r2SCAN+SOC gives the (11-20) surface of BaLa2Pt (R-3m) (8.4 Å film) a density of states within about 0.2 eV of the Fermi energy of 1.666 states/eV per atom.
OFR2 gives the neutral V(Si) defect (8-fold site) in tetragonal NbNiSi₂ (P4/nmm) (32-atom simulation cell) (remark: doubtful) a total spin moment m_s of the cell of 3.362 μ_B.
r2SCAN+D3(BJ) gives a neutral Hf vacancy (site 1 of 4) in Hf4SSe3Te4 (Pm) (24-atom cell, from the pure elements) a formation enthalpy of 5.01 eV.
DFT-PBEsol gives the (101̄0) facet of trigonal NbW₂ (P3̄m1) (3.9 Å thick film) a density of states within about 0.2 eV of the Fermi energy of 1.063 states/eV per atom.
r2SCAN+SOC gives the (112̄0) facet of hexagonal BaCu₂Si (P6₃/mmc) (10.3 Å thick film) (remark: doubtful: it includes the strain energy of another functional's geometry) an E_surf of 0.84 J m-2.
DFT-PBEsol predicts that the neutral V(Ge) defect in tetragonal Na₂TiGeO₅ (P4/nmm) (36-atom simulation cell) has a total spin moment m_s of the cell of 4 μ_B and a maximum local spin moment of 0.731 μ_B.
DFT-HSE06 gives monoclinic ZrTa₃Pt₂Ge₄ (Cm) a heat of formation of -0.54 eV atom⁻¹.
DFT-r2SCAN predicts that the neutral Ga(As) defect (site 1 of 4) in orthorhombic ordered In₀.₈₇₅Ga₀.₁₂₅As (Cmm2) (32-atom simulation cell) has a mean outward NN displacement Δr around the defect of -0.037 Å and a maximum displacement of a host atom from its unrelaxed position of 0.062 Å.
optB86b-vdW predicts that C15 TiCo₂ has a density of states within about 0.4 eV of the Fermi energy of 1.419 states/eV per atom.
PET-OMat-S (machine-learned potential) gives Au2Zn2Al (Cmc21) a mean atomic volume of 16.9 Å³/atom.
r2SCAN+D3(BJ)+SOC predicts that the neutral Hᵢ defect in tetragonal YTi₂Rh₂ (I4/mmm) (25-atom simulation cell) has a density of states within about 0.4 eV of the Fermi energy of 0.830 states/eV per atom.
DFT (LDA) gives rhombohedral Ge₅SSe₃Te (R3m) (remark: doubtful: the gap is so narrow that the bands may be inverted) an electron effective mass of 0.41 m_e.